formula	symmetry	case	functional	work function [eV]
TiBrCl	No. 129	(100) slab, 8.8 Å film	DFT (LDA)	4.52